Calculated properties

When a surface Ru atom (bonded to O and 9 Ru, and to S of the adsorbate; 1.1 Å below the adsorbate-free surface's top heavy atom; one of 3 alike) beside adsorbed atomic S on Ru(0001)-p(2×2)-O (θ = 1/4, hcp sites) (surface concentration Γ = 0.99 nm⁻²) is calculated with r2SCAN+rVV10, the bond length Ru-O is 2.03 Å, the shortest bond length Ru-Ru is 2.60 Å, the longest bond length Ru-Ru is 2.83 Å and the bond length Ru-S (to the adsorbate) is 2.31 Å.